Calculated properties

[r2SCAN meta-GGA] cubic Y4C3 in I-43d: bulk modulus = 82 GPa
[r2SCAN+D4] rhombohedral BiAs in R3m: bulk modulus = 44 GPa
[r2SCAN meta-GGA] orthorhombic Fe2Sn3Sb in Fmm2: bulk modulus = 76 GPa
[r2SCAN meta-GGA] monoclinic Ca2Nb2O7 in Cc: bulk modulus = 144 GPa
[r2SCAN meta-GGA] orthorhombic ScHfTe3 in Imm2: bulk modulus = 44 GPa
[r2SCAN meta-GGA] scheelite-type NaSmW2O8 in I-4: bulk modulus = 82 GPa
[r2SCAN meta-GGA] Al2CN in Pm: bulk modulus = 172 GPa
[r2SCAN+rVV10] tetragonal CdGa2GeAs4 in I-4: bulk modulus = 68 GPa